compound  space group  case  method  remark  result
the reactant complex of the gas-phase ligand exchange SiH3N(CH3)2 + Al(CH3)3 → SiH2(CH3)(N(CH3)2) + AlH(CH3)2  -  singlet  PBE0-D3(BJ)//ωB97X-D3(BJ)  not checked against measurements  H − H(separated reactants) at 298 K -91.1 kJ mol⁻¹
alpha-quartz SiO2  P3221, no. 154  silicon vacancy defect (v_{Si}), total magnetic moment 0 μB for q = -2 and 1 μB for q = -3  r²SCAN  a lower electronic state was found; an unsure charge correction; from an extrapolated curve; such values missed their lab check  Franck–Condon relaxation energy in charge state -3 after a vertical transition from charge state -2 4.05 eV
fluorinated rutile SnO2(110), with 9.3 F per nm²  -  reaction SnCl2* + F* + SiCl4(g) → SnCl3* + SiFCl3(g) at a top Sn atom (originally bonded to 5 O and 1 F), 1.29 nm² cell  HSE06-D3(BJ)//r2SCAN+rVV10  not checked against measurements; a state may be metastable; sensitive to the slab's thickness  ΔE of ligand uptake -0.69 eV
methyl alcohol adsorbed on an uncovered platinum (111) surface  -  intact molecule, surface coverage 0.94 nm^-2  vdW-DF2  the same calculation in r2SCAN+rVV10 missed its lab check  adsorption energy (negative if bound) -0.44 eV
amorphous HfO2 with 6.7 OH per nm²  -  reaction O-H* + HfCp(OMe)3 → O-Hf(C5H5)(OMe)2* + MeOH (HfCp(OMe)3 = (cyclopentadienyl)trimethoxohafnium), 1.19 nm² cell  HSE06-D3(BJ)//r2SCAN+rVV10  not checked against measurements; includes a surface proton's move; one patch of a glass that a learned potential made  energy change of reaction from isolated reactants to adsorbed products -1.96 eV; reaction energy from the separated reactants to the separated products -1.52 eV; gaseous product desorption energy 0.44 eV
beta-Si3N4  -  iron dopant on a silicon site (Fe_{Si}), charge +1, spin 5/2, about Cs symmetry, nucleus: Fe with 4 N at 1.84 to 2.00 Å, part of the defect and with the most spin  HSE06  transition-metal guests' couplings missed their lab check; a state with opposed spins is lower; not HSE06's ground state; the orbital term is left out, and may be large  principal value of A(⁵⁷Fe) closest to zero -8.87 MHz; ⁵⁷Fe hyperfine coupling constant A2 (principal values A1, A2, A3 in order of magnitude) -9.72 MHz; ⁵⁷Fe HFC tensor eigenvalue of greatest magnitude -14.0 MHz; ⁵⁷Fe Fermi contact hyperfine term due to core spin polarization -25.1 MHz
Nb4Cl16F4(cr)  -  molecular crystal, space group P-1, Z = 1 in the primitive cell  r2SCAN+rVV10//rev-vdW-DF2  the same calculation in rev-vdW-DF2 missed its lab check on differences between like compounds; melting and decomposition are ignored  base-10 logarithm of the vapor pressure in Pa at 25 °C -1.8; base-10 logarithm of the vapor pressure in Pa at 75 °C 0.6; base-10 logarithm of the vapor pressure in Pa at 125 °C 2.4; sublimation temperature at 1 Torr vapor pressure 391 K
zinc-blende-type GaN alloyed with Be and Sn at cation fractions of 16.7% and 16.7%, respectively  -  unstressed, disorder represented by a single Ga32Be8Sn8N48 quasirandom cell  r²SCAN  not checked against measurements  ΔE relative to wurtzite -5.7 meV per formula unit
electron-attachment-induced cleavage of vapor-phase WOS2 into neutral WS2 and the atomic oxygen anion  -  -  ωB97M-V//ωB97X-D3(BJ)  not checked against measurements; a ground state's spin is unsure  thermochemical threshold at 0 K 4.89 eV
polar orthorhombic ZrO2 containing Ge on 6.25% of cation sites and uncompensated V_O on 1.56% of O sites  -  unstressed, disorder represented by a single Zr30Ge2O63 quasirandom cell  LDA  not checked against measurements  mean static dielectric constant at fixed strain 27.8; orientationally averaged ε∞ 5.53; clamped static relative permittivity along a (long axis) 26.5; ε22^S (static) 27.8; εc at fixed strain (static, polar axis) 29.0
cubic Sc2O3  Ia-3  vacancy of Sc, in its lowest form at each charge  HSE06  the supercell may bias an open shell's anisotropy; not checked against measurements  change in defect formation energy at -1.5% volumetric strain under hydrostatic deformation, charge state 0 62 meV; change in defect formation energy at +1.5% volumetric strain under hydrostatic deformation, charge state 0 -78 meV; strain-induced change in formation energy of the defect in charge state 0, most favourable orientation, (001) biaxial strain of -2% -55 meV; strain-induced change in formation energy of the defect in charge state 0, most favourable orientation, (001) biaxial strain of +2% -270 meV; change in defect formation energy at -1% strain under uniaxial stress along [110] for charge state 0, most favorable orientation -84 meV; change in defect formation energy at +1% strain under uniaxial stress along [110] for charge state 0, most favorable orientation -82 meV
H-free amorphous silicon oxycarbide (9% C) with one extra La atom  -  net charge 0, mean of per-cell minimum-energy sites  PBEsol on r2SCAN geometries  not checked against measurements; the glass is a bond-switching model  dissolution energy relative to bulk La -0.33 eV; formation energy with μ_La set to the energy of an isolated La atom -5.07 eV